Simulation summary

1. layered hexagonal (held flat) ZnO with Ca on 8.33% of the cation sites, clamped to the wurtzite phase's (0001) plane at +3% biaxial strain, one quasi-random Zn44Ca4O48 cell: DFT (PBEsol) (remark: not checked against measurements) film energy relative to the wurtzite-type film 100.5 meV per formula unit
2. AlN with dual cation substitution by Zn (8.33%) and Ti (8.33%) in the layered-hexagonal (h-BN-type) phase, layers held planar, epitaxially strained to the (0001) plane of the wurtzite phase at -1% biaxial strain, single Al40Zn4Ti4N48 SQS: DFT-LDA (remark: not checked against measurements) film energy relative to the wurtzite-type film 400.1 meV per formula unit
3. GaN:In (16.7 cat%), layered hexagonal structure with the layers fixed flat, epitaxially strained to the (0001) plane of the wurtzite phase at -2% biaxial strain, single Ga40In8N48 SQS: DFT (r2SCAN) (remark: not checked against measurements) film energy relative to the wurtzite-type film 621.7 meV per formula unit
4. ZnO:Ca (25 cat%), layered hexagonal structure with the layers fixed flat, epitaxially strained to the (0001) plane of the wurtzite phase at -3% biaxial strain, single Zn36Ca12O48 SQS: r2SCAN+rVV10 (remark: not checked against measurements) film energy relative to the wurtzite-type film 276.2 meV per formula unit
5. Al0.75Sc0.25N in the flat-layer P6_3/mmc-type hexagonal structure (planarity imposed), cation sites 6.25% occupied by Hf and 2.08% vacant for charge neutrality, epitaxially strained to the (0001) plane of the wurtzite phase at -3% biaxial strain, single Al32Sc12Hf3N48 SQS: DFT-LDA (remark: not checked against measurements) film energy relative to the wurtzite-type film 344.7 meV per formula unit
6. AlN with dual cation substitution by Zn (8.33%) and Hf (8.33%) in the layered-hexagonal (h-BN-type) phase, layers held planar, epitaxially strained to the (0001) plane of the wurtzite phase at +2% biaxial strain, single Al40Zn4Hf4N48 SQS: r2SCAN+rVV10 (remark: not checked against measurements) film energy relative to the wurtzite-type film 228.0 meV per formula unit
7. GaN with dual cation substitution by Mg (8.33%) and Si (8.33%) in the layered-hexagonal (h-BN-type) phase, layers held planar, epitaxially strained to the (0001) plane of the wurtzite phase at -2% biaxial strain, single Ga40Mg4Si4N48 SQS: r2SCAN+rVV10 (remark: not checked against measurements) film energy relative to the wurtzite-type film 650.0 meV per formula unit
8. layered hexagonal (held flat) AlN with Zn on 16.7% of the cation sites and Zr on 16.7% of the cation sites, clamped to the wurtzite phase's (0001) plane at 0% biaxial strain, one quasi-random Al32Zn8Zr8N48 cell: DFT (r2SCAN) (remark: not checked against measurements) film energy relative to the wurtzite-type film 316.9 meV per formula unit